Simulation summary

Compound	Symmetry	Case	Method	Result
tin monosulfide (SnS)	-	atomically thin sheet, -1.5% equibiaxial in-plane strain	PET-OMat-S (machine-learned potential)	lowest optical phonon at the zone centre (negative if imaginary) 50.32 cm⁻¹
Hg2MgS2Se	P3m1, no. 156	-	SevenNet-0 (machine-learned potential)	lowest optical phonon at the zone centre (negative if imaginary) 15.37 cm⁻¹
SnZnPt2	F-43m, no. 216	at a pressure of 16 GPa	rev-vdW-DF2	lowest optical phonon at the zone centre (negative if imaginary) 113.5 cm⁻¹
GeBi2S2Te2	Imm2	-	PET-OMat-S (machine-learned potential)	lowest optical phonon at the zone centre (negative if imaginary) -86.57 cm⁻¹
A15 PtMo3	Pm-3n, no. 223	-	EAM (force field)	lowest optical phonon at the zone centre (negative if imaginary) 90.66 cm⁻¹
TaZnYSrO6	F-43m, no. 216	-	MACE-MPA-0 (machine-learned potential)	lowest optical phonon at the zone centre (negative if imaginary) -290.5 cm⁻¹
cubic perovskite BTO	-	-	rigid-ion Morse (force field)	lowest optical phonon at the zone centre (negative if imaginary) 191.7 cm⁻¹
ordered AlAs0.5P0.5	P-4m2, no. 115	-	DFT (PBE)	lowest optical phonon at the zone centre (negative if imaginary) 120.7 cm⁻¹; mean electronic relative permittivity 8.799; long-wavelength refractive index (mean over directions) 2.966
HfKCsF6	P3m1, no. 156	-	WC	lowest optical phonon at the zone centre (negative if imaginary) -30.87 cm⁻¹
tetragonal perovskite SRO	I4/mcm, no. 140	-	DFT (PBE)	lowest optical phonon at the zone centre (negative if imaginary) -111.0 cm⁻¹
zirconium silicon sulfide (ZrSiS)	P4/nmm, no. 129	(001)-plane biaxial strain: +1.2%	MACE-MPA-0+D3(BJ) (machine-learned potential)	lowest optical phonon at the zone centre (negative if imaginary) 143.3 cm⁻¹
SnPdNi2	F-43m, no. 216	-	MACE-MPA-0 (machine-learned potential)	lowest optical phonon at the zone centre (negative if imaginary) 123.8 cm⁻¹